Computed values

Calculations on AgLiClBr (P3m1) (+3% biaxial strain in the (10-10) plane, other dimensions held) with GGA-PBE yield a ⟨d_NN⟩ of 2.583 Å, a shortest Li–X distance (X in the first shell) of 2.520 Å and a maximum first-shell bond length around lithium of 2.667 Å.
Calculations on tetragonal VTaO5 (I4mm, tetragonal) (constrained to the TaNbO5 lattice) with GGA-PBEsol yield a ⟨d_NN⟩ of 1.865 Å and a mean distance between the vanadium site and the 5 closest atoms of 1.856 Å.
Calculations on Zr3Al3C5 (P63/mmc) (+2% biaxial strain in the (0001) plane, other dimensions held) with r²SCAN yield a ⟨d_NN⟩ of 2.171 Å, a shortest Zr–X distance (X in the first shell) of 2.332 Å and a maximum first-shell bond length around zirconium of 2.528 Å.
Calculations on trigonal Al3P2As (P3m1, trigonal) (shear strain of +2.25% between the [11-20] and [1-100] directions) with GGA-PBEsol yield a ⟨d_NN⟩ of 2.380 Å, a shortest As–X distance (X in the first shell) of 2.418 Å and a maximum first-shell bond length around arsenic of 2.454 Å.
With GGA-PBEsol, we obtain for trigonal GaInAsSb (P3m1, trigonal) (shear strain of +3% between the [0001] and [1-100] directions) a ⟨d_NN⟩ of 2.550 Å, a shortest Sb–X distance (X in the first shell) of 2.636 Å and a maximum first-shell bond length around antimony of 2.826 Å.
With GGA-PBE, we obtain for WHfO4 (Cmmm) (+2.4% biaxial strain in the (001) plane, other dimensions held) a ⟨d_NN⟩ of 2.080 Å, a shortest W–X distance (X in the first shell) of 2.068 Å and a maximum first-shell bond length around tungsten of 2.091 Å.
With GGA-PBE, we obtain for orthorhombic TiKOTe (Pmm2, orthorhombic) ((010) in-plane biaxial strain of +2%, no out-of-plane cell relaxation) a ⟨d_NN⟩ of 2.371 Å, a shortest Ti–X distance (X in the first shell) of 1.955 Å and a maximum first-shell bond length around titanium of 1.955 Å.
With GGA-PBEsol, we obtain for InFeO3 (Pm-3m) (on the lattice of LaFeO3) a ⟨d_NN⟩ of 2.061 Å and a mean distance between the indium site and the 12 closest atoms of 2.692 Å.
With PBE+D3(BJ), we obtain for WMo3S8 (Imm2) (+1.8% shear strain between [100] and [001]) a ⟨d_NN⟩ of 2.394 Å, a shortest Mo–X distance (X in the first shell) of 2.392 Å and a maximum first-shell bond length around molybdenum of 2.408 Å.
With LDA, we obtain for a sheet of MoWSe4 a ⟨d_NN⟩ of 2.503 Å, a geometric thickness (center to center of the outermost atoms) of 3.325 Å, an a-axis lattice constant of 3.245 Å, a lattice constant b of 5.621 Å and a mean distance between the selenium site and the 3 closest atoms of 2.505 Å.
Calculations on rhombohedral TaVGe2 (R-3m, rhombohedral) (constrained to the VTaSi2 lattice) with GGA-PBE yield a ⟨d_NN⟩ of 2.484 Å and a mean distance between the germanium site and the 6 closest atoms of 2.515 Å.
Calculations on orthorhombic ordered NbAs0.25P0.75 (Pmm2, orthorhombic) (uniaxial [010] strain of +1.5%, laterally clamped) with GGA-PBEsol yield a ⟨d_NN⟩ of 2.538 Å, a shortest P–X distance (X in the first shell) of 2.518 Å and a maximum first-shell bond length around phosphorus of 2.553 Å.
With GGA-PBEsol, we obtain for rhombohedral MoTiNa2O6 (R3, rhombohedral) ((0001) in-plane biaxial strain of +3%, no out-of-plane cell relaxation) a ⟨d_NN⟩ of 1.963 Å, a shortest Na–X distance (X in the first shell) of 2.510 Å and a maximum first-shell bond length around sodium of 2.575 Å.
With GGA-PBE, we obtain for trigonal PdPtSi (P3m1, trigonal) (constrained to the PtNiSi lattice) a ⟨d_NN⟩ of 2.380 Å and an average distance from the Pd site to the atoms in its nearest-neighbour shell of 2.693 Å.
Calculations on cubic Mn2ZnTe4 (Fd-3m, cubic) ((110) in-plane biaxial strain of +1.6%, no out-of-plane cell relaxation) with GGA-PBE yield a ⟨d_NN⟩ of 2.729 Å, a shortest Mn–X distance (X in the first shell) of 2.795 Å and a maximum first-shell bond length around manganese of 2.808 Å.
With GGA-PBE, we obtain for rhombohedral lutetium oxide (R-3c, rhombohedral) (constrained to the In2O3 lattice) a ⟨d_NN⟩ of 2.164 Å and a mean distance between the lutetium site and the 6 closest atoms of 2.223 Å.
Calculations on monoclinic TaTiSi4 (C2/m, monoclinic) ((001) in-plane biaxial strain of +1%, no out-of-plane cell relaxation) with GGA-PBEsol yield a ⟨d_NN⟩ of 2.504 Å, a shortest Ti–X distance (X in the first shell) of 2.586 Å and a maximum first-shell bond length around titanium of 2.863 Å.
Calculations on monoclinic Na2K2H4SeS3 (Cm, monoclinic) (shear strain of +4.5% between the [100] and [010] directions) with r²SCAN yield a ⟨d_NN⟩ of 1.854 Å, a shortest H–X distance (X in the first shell) of 1.344 Å and a maximum first-shell bond length around hydrogen of 1.468 Å.
With GGA-PBEsol, we obtain for trigonal SnGe2Te3 (P-3m1, trigonal) ((0001) in-plane biaxial strain of +2%, no out-of-plane cell relaxation) a ⟨d_NN⟩ of 3.026 Å, a shortest Sn–X distance (X in the first shell) of 3.151 Å and a maximum first-shell bond length around tin of 3.151 Å.
Calculations on rhombohedral WVTaC2 (R3m, rhombohedral) (constrained to the HfVWC2 lattice) with GGA-PBEsol yield a ⟨d_NN⟩ of 2.132 Å and a mean distance between the tantalum site and the 3 closest atoms of 2.156 Å.
With GGA-PBEsol, we obtain for hexagonal germanium dioxide (at a pressure of 1.5 GPa) (remark: doubtful) a ⟨d_NN⟩ of 1.750 Å, a shortest O–X distance (X in the first shell) of 1.750 Å and a maximum first-shell bond length around oxygen of 1.757 Å.
With GGA-PBEsol, we obtain for cubic AlPt3 (Pm-3m, cubic) (constrained to the Pt3In lattice) a ⟨d_NN⟩ of 2.823 Å and a mean distance between the aluminum site and the 12 closest atoms of 2.823 Å.
Calculations on monoclinic TaZrSi2 (P2_1/m, monoclinic) (uniaxial [001] strain of -2.4%, laterally clamped) with GGA-PBEsol yield a ⟨d_NN⟩ of 2.523 Å, a shortest Ta–X distance (X in the first shell) of 2.607 Å and a maximum first-shell bond length around tantalum of 2.760 Å.
Calculations on a nanosheet of Sb2SeTe2 (strained +3% along both in-plane axes) with GGA-PBEsol yield a ⟨d_NN⟩ of 2.963 Å, a geometric thickness (center to center of the outermost atoms) of 7.005 Å, a shortest Se–X distance (X in the first shell) of 2.833 Å and a maximum first-shell bond length around selenium of 2.833 Å.